DFT results

orthorhombic Sr4GaMoO8 [Cmmm, no. 65]; r2SCAN+U; mean Mo spin magnetic moment including the spin polarization it induces 1 Bohr magnetons
triclinic Co(CH4N2S)2(SCN)2 [P-1, no. 2]; r2SCAN+rVV10; mean Co spin magnetic moment including the spin polarization it induces 3 Bohr magnetons
trigonal Cd2CoBr6 [P-31m, no. 162]; r2SCAN+U+rVV10; mean Co spin magnetic moment including the spin polarization it induces 3 Bohr magnetons
monoclinic Sr2Mn2Si2C [C2/m, no. 12]; DFT (r2SCAN); mean Mn spin magnetic moment including the spin polarization it induces 2.79 Bohr magnetons